DFT results

ZnGa2GeN4 in Pm was studied in r²SCAN, where its softest optical mode frequency at q = 0 (negative if unstable) equals 127.9 cm^-1, its average electronic part of the relative permittivity equals 5.645 and its orientationally averaged refractive index in the long-wavelength limit equals 2.376. In2ZnHfN4 in Pm was studied in r²SCAN, where its softest optical mode frequency at q = 0 (negative if unstable) equals 81.55 cm^-1. LaLuV2O8 in I-4m2 was studied in r²SCAN+D3(BJ)-ATM, where its softest optical mode frequency at q = 0 (negative if unstable) equals 70.18 cm^-1, its average electronic part of the relative permittivity equals 4.050, its orientationally averaged refractive index in the long-wavelength limit equals 2.012 and its optical birefringence (extraordinary minus ordinary) equals 0.188. Within r²SCAN, Co5Nb in P-62m, No. 189 (on the lattice of MnCo5) (remark: doubtful) is found to have a softest optical mode frequency at q = 0 (negative if unstable) of 129.9 cm^-1. Within PBEsol, In2Al3P5 in I-4m2 is found to have a softest optical mode frequency at q = 0 (negative if unstable) of 57.28 cm^-1, an average electronic part of the relative permittivity of 9.279 and an orientationally averaged refractive index in the long-wavelength limit of 3.046. Within r²SCAN, InYO3 in Pnma, No. 62 is found to have a softest optical mode frequency at q = 0 (negative if unstable) of 46.13 cm^-1, an average electronic part of the relative permittivity of 4.222 and an orientationally averaged refractive index in the long-wavelength limit of 2.055. TiZrC2 in P-3m1, No. 164 was studied in PET-OMat-S (machine-learned potential), where its softest optical mode frequency at q = 0 (negative if unstable) equals 132.5 cm^-1. MgAg2SnTe4 in I-4 (-2.4% uniaxial strain along [100]) was studied in HSE06, where its softest optical mode frequency at q = 0 (negative if unstable) equals 30.70 cm^-1. Mg3NBi in Pm-3m, No. 221 (at 20 GPa) was studied in r²SCAN, where its softest optical mode frequency at q = 0 (negative if unstable) equals 185.8 cm^-1, its lattice thermal conductivity at 300 K, averaged over x, y and z equals 14.59 W/mK and its mean phonon thermal conductivity κph at 300 K, excluding phonon-isotope scattering equals 15.29 W/mK. SnInSb2 in Cmmm, No. 65 was studied in AM05, where its softest optical mode frequency at q = 0 (negative if unstable) equals -28.64 cm^-1. Sn2GeSi5 in P3m1 (-0.8% biaxial strain in the (0001) plane) was studied in r²SCAN, where its softest optical mode frequency at q = 0 (negative if unstable) equals 49.30 cm^-1. PbSi3 in P-4m2, No. 115 was studied in PBEsol (remark: metallic, and in good metals electrons carry most of the heat; the lattice part leaves out scattering by electrons, so may be too high), where its softest optical mode frequency at q = 0 (negative if unstable) equals 72.00 cm^-1, its lattice thermal conductivity at 300 K, averaged over x, y and z equals 30.34 W/mK, its phonon thermal conductivity κph in the plane normal to c at 300 K equals 34.08 W/mK and its mean phonon thermal conductivity κph at 300 K, excluding phonon-isotope scattering equals 31.12 W/mK.